First-principles data

Pd2AuCu2, (001) slab, about 9 Å thick ({110} on the underlying tetragonal axes), with Pt for the outermost Pd by r2SCAN meta-GGA → work function 5.16 eV
MgY2Sc, (110) slab, about 7 Å thick, with Al for the outermost Mg by DFT-LDA → work function 3.28 eV
nickel disilicide, (311) slab, about 15 Å thick, with Sn for the outermost Si by HSE06 hybrid DFT → work function 4.40 eV
TiRuRhIn [No. 216], (110) surface plane, 4.4 Å film by HISS → work function 4.59 eV
Ta5WRu4 [No. 123], (101) surface plane, 9.4 Å film by r2SCAN meta-GGA → work function 4.35 eV
AgIn [No. 191], (10-10) surface plane, 8.2 Å film by DFT (PBEsol) (remark: doubtful) → work function 4.17 eV
LuNiAl2 [No. 63], (110) surface plane, 11.1 Å film by DFT (PBEsol) → work function 4.58 eV
Ti4WGe3 [No. 140], (101) surface plane, 11.3 Å film by DFT (PBEsol) → work function 3.99 eV
Zr2CoNi [No. 11], (100) surface plane, 9.8 Å film by DFT (PBEsol) → work function 3.72 eV
BaCa2Mg2Sn2 [No. 166], (10-11) surface plane, 13.0 Å film by HSE06 hybrid DFT → work function 3.48 eV
ScHf4Rh5 [No. 123], (110) surface plane, 9.2 Å film by HSE06 hybrid DFT → work function 4.08 eV
CsRhSe2 [No. 164], (11-20) surface plane, 5.8 Å film by r²SCAN+D3(BJ)-ATM → work function 3.14 eV